Simulation summary

Compound	Space group	System	Theory	Remark	Result
InGaZnO4	P2/m	P on O's site, with its cations ordered, on the O site with 3 In + 1 Zn neighbours at a mean 2.12 Å, net spin 0 μB at charge +7 and 1 μB at charge +6, in a metastable form at charge +6	HSE06 hybrid DFT	it has rearranged away from the named sites; one charge is never the lowest (negative U); an unsure charge correction	mass-weighted lattice relaxation ΔQ between the +7 and +6 charge states 4.89 amu^½ Å; maximum displacement of any atom between the q = +7 and q = +6 geometries 0.29 angstrom
gas-phase reaction SiCl(CH3)3 + SiH3NHSiH3 → Si(CH3)3(N(SiH3)2) + HCl	-	second reactant: a molecular model of an imide bridge; surface modeled: silicon nitride	ωB97M-V//ωB97X-D3(BJ)	-	Eckart tunneling correction factor for the highest transition state at 100 °C 1; Eckart tunneling correction factor for the highest transition state at 200 °C 1; Eckart tunneling correction factor for the highest transition state at 300 °C 1; Eckart tunneling correction factor for the highest transition state at 400 °C 1
bond scission in adsorbed AlH<sub>2</sub>(N(CH<sub>3</sub>)<sub>3</sub>) yielding the adsorbates AlH<sub>2</sub> and N(CH<sub>3</sub>)<sub>3</sub> on the W(110) facet	-	-	optB88-vdW//rev-vdW-DF2	the same calculation in rev-vdW-DF2 missed its lab check	E<sub>TS</sub> − E<sub>IS</sub>, with the adsorbed reactant as initial state 1.08 eV
initially bare Si(100), with buckled dimers (p(2×2)), after adsorbing 8.5 H per nm²	-	1.18 nm² cell	r2SCAN+rVV10	a rebuilt layer, which a real surface needn't reach	mean atoms-in-molecules (AIM) charge by Bader partitioning for added H with Si coordination number 1 -0.67 e; d_H-Si (avg.), added H bound to 1 Si 1.492 angstrom
adsorbate-free Cu(111)	-	surface Cu atom (bonded to 9 Cu, and to N of the adsorbate; level with the adsorbate-free surface's top heavy atom; one of 3 alike) beside reacted NF3 (split into FN (on Cu) and 2 × F (on Cu)), coverage 1.14 per nm²	r2SCAN ΔSCF on r2SCAN+rVV10 geometries	its lab check passed, but had no case like this; other products may be lower	Cu 2p3/2 binding energy (referenced to the Fermi level, calibrated to one measured line) 932.70 eV; Cu 2p3/2 relative binding energy (substrate line set to zero) -0.10 eV; initial-state contribution to the Cu 2p3/2 core-level shift relative to the substrate peak 0.07 eV; Cu 2p3/2 core-level shift from the substrate line (final-state part only) -0.17 eV
β-trisilicon tetranitride	-	platinum on the silicon site (PtSi), charge -1, spin 1/2, about C1 symmetry, nucleus: N with 3 Si at 1.74 to 1.78 Å, 3.04 Å from the atom with the most spin	PBEsol on HSE06 geometries	-	¹⁴N Fermi contact hyperfine constant 6.40 MHz; axial part b of the ¹⁴N hyperfine interaction (A∥ = a<sub>iso</sub> + 2b) 1.80 MHz; ¹⁴N quadrupole coupling constant e²qQ/h -1.85 MHz; Voronoi atomic spin population ρ 0.041 electrons
AlH<sub>2</sub>(CH<sub>3</sub>) on the γ-TiAl(110) surface terminated by Al	-	-	RPBE//rev-vdW-DF2	the same calculation in rev-vdW-DF2 missed its lab check on binding energies	harmonic free energy of adsorption at 10 Pa and 200 °C -0.21 eV; harmonic free energy of adsorption at 10 Pa and 300 °C 0.05 eV; harmonic free energy of adsorption at 10 Pa and 400 °C 0.31 eV
hafnium(III) nitride	Fm-3m, #225	random substitution of hafnium by aluminum, 2.9 per 100 lattice sites, or 6% of the Hf sites	DFT (PBEsol)	-	minimum Al–Al nearest-neighbor distance 3.04 angstrom; d<sub>min</sub>(Al–Hf) 3.11 angstrom; d<sub>min</sub>(Al–N) 2.07 angstrom; minimum Hf–Hf nearest-neighbor distance 3.13 angstrom; d<sub>min</sub>(Hf–N) 2.21 angstrom; minimum N–N nearest-neighbor distance 2.87 angstrom
AlH(CH3) adsorbed on Al/Ni-terminated NiAl(110) precovered with 12.8 Al per nm²	-	0.94 nm² cell	rev-vdW-DF2	an adsorbed state may be short-lived	net adsorbate charge (Bader partitioning of the electron density) -0.16 e; work-function difference between the surface with and without the adsorbate -0.09 eV; top harmonic vibrational frequency of the adsorbed species 3025 cm⁻¹
non-crystalline In–Ga–Zn oxide with [In]:[Ga]:[Zn] = 5:1:6	-	Zn atom (bonded to 3 O; 3.27 Å from the defect) at an O vacancy holding one H (charge +1; as H on metal; the missing O was bonded to 1 In, 1 Ga and 1 Zn; nearest metals Ga at 1.8 Å, Zn at 2.0 Å, In at 2.5 Å, Zn at 3.3 Å and In at 3.8 Å)	LAK on r2SCAN geometries	such values missed their lab check; a learned potential made the glass	C_Q(⁶⁷Zn) 51.1 MHz
wurtzite GaN with 4.17% La on the cation sublattice	-	stress-free, one quasi-random Ga46La2N48 cell, uniform polarization reversal through the layered hexagonal structure	r2SCAN meta-GGA	the same calculation in r2SCAN+rVV10 missed its lab check; real films switch at far lower fields	intrinsic switching field from the maximum slope of the energy path, forward 36.3 MV/cm; intrinsic switching field from the maximum slope of the energy path, backward 36.3 MV/cm
Pca2_1 ZrO<sub>2</sub> (111) slab in vacuum (5 cation layers)	-	polar axis c, with 6 H2O taken up on each face per 46 Å² cell	r2SCAN+rVV10	not checked against measurements	average cation–OH bond length for 2-fold coordinated OH on the positive polar surface 2.18 angstrom; mean Bader charge of μ_2-OH on the face at the positive end of the polarization -0.71 e; average cation–OH bond length for 3-fold coordinated OH on the positive polar surface 2.32 angstrom; mean Bader charge of μ_3-OH on the face at the positive end of the polarization -0.71 e; mean Bader charge of H2O bound to no cations (at the polarization's positive face) -0.02 e; average cation–H<sub>2</sub>O bond length for 1-fold coordinated H<sub>2</sub>O on the positive polar surface 2.42 angstrom